DFT results

At the GGA-PBEsol level, a (11-20)-oriented surface of iron platinum (FePt) (No. 166) (slab thickness = 9.4 Å) shows an electronic DOS in a window of about ±0.2 eV centered on the Fermi energy of 0.885 states/eV per atom, a spin polarisation in the vicinity of the Fermi level of -52.94 % and a maximum atom-resolved spin moment of 3.048 μB.
At the GGA-PBE level, Ni3Ga2Sb2 (001) (No. 12) (slab thickness = 5.1 Å) shows an electronic DOS in a window of about ±0.2 eV centered on the Fermi energy of 0.819 states/eV per atom.
At the LDA level, Ti2CN (No. 166) shows an electronic DOS in a window of about ±0.2 eV centered on the Fermi energy of 0.323 states/eV per atom and a mean Fermi velocity ⟨vF⟩ of 6.118 10⁵ m/s.
According to GGA-PBEsol, B2 CoFe (110) (No. 221) (slab thickness = 9.9 Å) has an electronic DOS in a window of about ±0.2 eV centered on the Fermi energy of 0.650 states/eV per atom, a spin polarisation in the vicinity of the Fermi level of -53.18 % and a maximum atom-resolved spin moment of 2.839 μB.
At the GGA-PBEsol level, TiPtSi2 (100) (No. 31) (slab thickness = 8.0 Å) shows an electronic DOS in a window of about ±0.2 eV centered on the Fermi energy of 0.479 states/eV per atom.
According to PBEsol+U, TiRuO4 (100) (No. 65) (slab thickness = 6.5 Å) has an electronic DOS in a window of about ±0.2 eV centered on the Fermi energy of 0.691 states/eV per atom, a spin polarisation in the vicinity of the Fermi level of -6.64 % and a maximum atom-resolved spin moment of 0.268 μB.
According to GGA-PBEsol, the (100) surface of Ta3WN4 (Imm2) (7.3 Å film) has an electronic DOS in a window of about ±0.2 eV centered on the Fermi energy of 0.496 states/eV per atom.
At the GGA-PBEsol level, the (10-10) surface of TiMoN2 (P-3m1) (7.4 Å film) shows an electronic DOS in a window of about ±0.2 eV centered on the Fermi energy of 0.584 states/eV per atom.
At the GGA-PBE level, Ni2GaSb (100) (No. 31) (slab thickness = 5.5 Å) shows an electronic DOS in a window of about ±0.2 eV centered on the Fermi energy of 0.663 states/eV per atom.
At the GGA-PBE level, a film, in (001) orientation, of tantalum carbide (TaC) (about 11 Å thick, with niobium in place of the outermost tantalum) shows an electronic DOS in a window of about ±0.2 eV centered on the Fermi energy of 0.327 states/eV per atom.
According to GGA-PBEsol, WC-type tungsten mononitride (11-20) (slab thickness = 5.7 Å) has an electronic DOS in a window of about ±0.2 eV centered on the Fermi energy of 0.336 states/eV per atom.
At the GGA-PBE level, Zr2NbMoC4 (010) (No. 12) (slab thickness = 4.8 Å) shows an electronic DOS in a window of about ±0.2 eV centered on the Fermi energy of 0.506 states/eV per atom.
At the r²SCAN level, NiAs-type SnCu (10-10) (No. 194) (slab thickness = 10.7 Å) (remark: doubtful) shows an electronic DOS in a window of about ±0.2 eV centered on the Fermi energy of 0.454 states/eV per atom.
According to GGA-PBE, LaNiBN (100) (No. 129) (slab thickness = 7.5 Å) has an electronic DOS in a window of about ±0.2 eV centered on the Fermi energy of 0.528 states/eV per atom.
According to r²SCAN, a film, in (11-20) orientation, of TaNbC (about 9 Å thick, with vanadium in place of the outermost tantalum) has an electronic DOS in a window of about ±0.2 eV centered on the Fermi energy of 0.430 states/eV per atom, a spin polarisation in the vicinity of the Fermi level of 9.46 % and a maximum atom-resolved spin moment of 1.101 μB.
At the GGA-PBEsol level, AuCuSn2 (P-3m1) shows an electronic DOS in a window of about ±0.2 eV centered on the Fermi energy of 0.321 states/eV per atom.
According to GGA-PBE, the (100) surface of PtPdSi2 (Pmn21) (5.4 Å film) has an electronic DOS in a window of about ±0.2 eV centered on the Fermi energy of 0.412 states/eV per atom.
At the r²SCAN level, PtCu3 (100) (No. 10) (slab thickness = 12.6 Å) shows an electronic DOS in a window of about ±0.2 eV centered on the Fermi energy of 0.397 states/eV per atom.
According to r²SCAN, Ag2CuAl (010) (No. 8) (slab thickness = 7.4 Å) has an electronic DOS in a window of about ±0.2 eV centered on the Fermi energy of 0.340 states/eV per atom.
According to GGA-PBEsol, hexagonal tantalum disilicide (0001) (slab thickness = 10.9 Å) has an electronic DOS in a window of about ±0.2 eV centered on the Fermi energy of 0.714 states/eV per atom.
According to revPBE, rock salt indium phosphide (110) (No. 225) (slab thickness = 9.7 Å) has an electronic DOS in a window of about ±0.2 eV centered on the Fermi energy of 0.603 states/eV per atom.
At the r²SCAN level, Ta2MoCN2 (010) (No. 38) (slab thickness = 9.1 Å) shows an electronic DOS in a window of about ±0.2 eV centered on the Fermi energy of 0.510 states/eV per atom.
According to RPBE, C40 vanadium disilicide (No. 180) has an electronic DOS in a window of about ±0.2 eV centered on the Fermi energy of 0.574 states/eV per atom.
At the GGA-PBEsol level, TiCoSi (100) (No. 62) (slab thickness = 6.1 Å) shows an electronic DOS in a window of about ±0.2 eV centered on the Fermi energy of 0.895 states/eV per atom.
According to GGA-PBE, Cs2ZrPAs (100) (No. 71) (slab thickness = 7.8 Å) has an electronic DOS in a window of about ±0.2 eV centered on the Fermi energy of 1.035 states/eV per atom.
At the LDA level, HgGeSb2 (No. 160) shows an electronic DOS in a window of about ±0.2 eV centered on the Fermi energy of 0.314 states/eV per atom and a mean Fermi velocity ⟨vF⟩ of 5.003 10⁵ m/s.
At the PW91 level, ordered Hf0.5Zr0.5C (110) (No. 123) (slab thickness = 4.7 Å) (remark: doubtful) shows an electronic DOS in a window of about ±0.2 eV centered on the Fermi energy of 0.080 states/eV per atom.
According to GGA-PBE, the (110) surface of ScHfCu2 (P4/mmm) (4.5 Å film) has an electronic DOS in a window of about ±0.2 eV centered on the Fermi energy of 1.289 states/eV per atom.
According to PW91, NiAs-type vanadium phosphide (10-10) (No. 194) (slab thickness = 8.0 Å) has an electronic DOS in a window of about ±0.2 eV centered on the Fermi energy of 0.919 states/eV per atom.
According to LDA, C49 titanium disilicide has an electronic DOS in a window of about ±0.2 eV centered on the Fermi energy of 0.274 states/eV per atom.
At the GGA-PBE level, NiCu2Al4 (11-20) (No. 160) (slab thickness = 4.1 Å) (remark: doubtful) shows an electronic DOS in a window of about ±0.2 eV centered on the Fermi energy of 0.721 states/eV per atom.
According to LDA, a sheet of NbSSe (R3m) (2 layers) has an electronic DOS in a window of about ±0.2 eV centered on the Fermi energy of 0.899 states/eV per atom.